Task: estimate the r2SCAN+rVV10 result for the reaction CH3* + H* → CH4(g) (recombinative desorption) at an adatom and the nearest rest atom (N-CH3 and In-H) on otherwise H-covered InN(0001)-2×2 with N adatoms (1.30 nm² cell).
Answer: net charge of the reacting In atom from Bader analysis of the transition state 1.43 e, net charge of the reacting N atom from Bader analysis of the transition state -1.23 e, net charge of the reacting H atom from Bader analysis of the transition state -0.30 e and net charge of the reacting C atom from Bader analysis of the transition state 0.03 e

Q: What does r2SCAN+rVV10 give for the reaction Cl* + H* → HCl(g) (recombinative desorption) at two top atoms that face each other across a trough (In-Cl and As-H) on otherwise bare InAs(110) (lateral cell area of 1.57 nm²)?
A: The net charge of the reacting In atom from Bader analysis of the transition state is 0.87 e, the net charge of the reacting As atom from Bader analysis of the transition state is -0.73 e, the net charge of the reacting H atom from Bader analysis of the transition state is 0.28 e and the net charge of the reacting Cl atom from Bader analysis of the transition state is -0.50 e.